the reaction CH2C(O)CHCHCHC* → CH2C(O)CCHCHC* + H* on Rh(211) by harmonic transition-state theory on r2SCAN+rVV10//rev-vdW-DF2 (remark: the same calculation in rev-vdW-DF2 missed its lab check on barriers; the slab's lower magnetic state isn't used) => log10 of the forward rate constant in s⁻¹ (200 °C) 5.4, log10 of the forward rate constant in s⁻¹ (300 °C) 6.8, log10 of the forward rate constant in s⁻¹ (400 °C) 7.8, log10 of the backward rate constant in s⁻¹ (300 °C, per site at unit coverages) 3.1
Al3Nb (space group I4/mmm), interstitial Al, Al-Al dumbbell on Al's site, oriented about ⟨001⟩, D022 structure by r2SCAN + dilute-defect thermodynamics (remark: not checked against measurements) => effective (Arrhenius) formation energy at 300 °C (stoichiometric crystal) 3.76 eV, effective (Arrhenius) formation energy at 300 °C (0.2 at.% excess Al) 3.14 eV, effective (Arrhenius) formation energy at 300 °C (0.2 at.% excess Nb) 4.23 eV
second transition state in the aqueous cleavage of the Si-Si bond of SiH(OH)-SiH2 in the ring SiH(OH)(SiH2)3 (a cluster model of amorphous silicon) by water, 3 further explicit waters, in pure water, direct path with no adduct; at this point: 2 H transfers by ωB97M-V/SMD//B3LYP-D4 => intrinsic atomic orbital charge on the central Si 1.22 e, intrinsic atomic orbital charge on the leaving Si -0.32 e
(101) face of alpha-cristobalite SiO2 carrying 4.9 hydroxyls per square nanometre as single silanols, adsorbed product of the step O-H* + MoOCl4 → O-MoCl4(OH)*, coverage 0.61 × 10¹⁴ cm⁻² by r2SCAN on r2SCAN+rVV10 geometries (remark: the product may have lower forms) => shift of the vacuum level by the adsorbate (relative to the adsorbate-free surface) 0.22 eV
wurtzite-type AlN with magnesium substituted on 16.7% and silicon on 16.7% of the cation sites, unstressed, disorder represented by a single Al32Mg8Si8N48 quasirandom cell by r2SCAN+rVV10 => longitudinal sound speed along c at open circuit 10.75 km/s
CN adsorbed on Si-terminated TaSi2(10-12) by RPBE//rev-vdW-DF2 (remark: the same calculation in rev-vdW-DF2 missed its lab check; the surface itself rearranges) => formation energy (against CH4(g), NH3(g) and H2(g)) 2.59 eV
[In(C7H6N2)(OH)(H2O)4]2+ cation in aqueous media, octahedral, singlet, ligand bound by 1 ring N, protonated at ring N; ligand, in any protonation state: benzimidazole by ωB97M-V/SMD//B3LYP-D4 with no outer waters => intrinsic atomic orbital charge on In 1.62 e, intrinsic atomic orbital charge on the benzimidazole ligand 0.32 e, intrinsic atomic orbital charge on the hydroxide ligand -0.61 e, mean intrinsic atomic orbital charge per water ligand 0.17 e, intrinsic atomic orbital charge on the most positive H 0.440 e
CF3COOH on clean RuO2(110), associative (non-dissociative) adsorption at 0.85 nm⁻² by vdW-DF2 (remark: at best metastable, as a reacted form is lower in r2SCAN+rVV10) => shortest bond from adsorbate O to surface Ru 2.21 Å
CH3CH(CH3)NCCH2 on Si-terminated CoSi2(111) by detailed balance with unit sticking on rev-vdW-DF2 (remark: this method missed its lab check on binding energies) => log10 of the desorption rate constant in s⁻¹ (200 °C) -5.9, log10 of the desorption rate constant in s⁻¹ (300 °C) -1.5, log10 of the desorption rate constant in s⁻¹ (400 °C) 1.5
reaction PtBr2(CO)⁺(g) → PtBr(CO)⁺(g) + Br(g) by ωB97M-V//ωB97X-D3(BJ) (remark: not checked against measurements) => dissociation energy at 0 K 2.11 eV
gaseous Al(allyl)2, name: bis(allyl)aluminium by ωB97X-D3(BJ) => zero-point energy 3.813 eV
wurtzite-type AlN with zinc substituted on 16.7% and zirconium on 16.7% of the cation sites, (0001) film, +2% biaxial strain, one Al32Zn8Zr8N48 SQS by r²SCAN (remark: the same calculation in r2SCAN+rVV10 missed its lab check) => optical permittivity perpendicular to c 5.24, optical permittivity along c 5.43
loss of one H atom from adsorbed HCN to the Al/Ni-terminated NiAl(110) surface, leaving CN* and H* by r2SCAN+rVV10//rev-vdW-DF2 (remark: not checked against measurements) => reaction energy (each species adsorbed separately) -0.13 eV
bare Cu(111), etch step CCl4(g) → CCl3 (on 3 Cu) + Cl (on 3 Cu), where the CCl3 is held only through its Cl, with no bond from its C to the surface (CCl4 breaking its C-Cl bond), 0.88 nm² cell by r2SCAN+rVV10 (remark: a far lower form of the product probably exists) => zero-point correction to the reaction energy (from the separated reactants to the product) -0.05 eV
3C-SiC (F-43m) with P on 6.25% of the Si sites (3.0×10²¹ cm⁻³), periodic array of neutral dopants, at the undoped r2SCAN lattice, no spin-orbit coupling by HSE06 on r2SCAN geometries (remark: not checked against measurements) => number of free electrons per dopant 1, calculated band gap of the undoped host 2.223 eV
gaseous TeCl(NHMe), name: chloro(methylamido)tellurium by ωB97M-V//ωB97X-D3(BJ) (remark: not checked against measurements; spin-contaminated) => anion vertical detachment energy 3.06 eV